Simulation summary

excess oxygen atom in a-Ru50Ti50, in one cell, at the highest saddle of the easiest endless path, with nearby atoms Ti 1.91, Ti 1.96, Ti 2.04, Ru 2.13 Å away, without zero-point energy by r²SCAN (remark: not checked against measurements; for H in metallic glasses such barriers are mostly above the measured ones; a learned potential made the glass) => activation energy of permeation (per atom, from triplet O2 gas) -2.87 eV, activation energy of diffusion 1.63 eV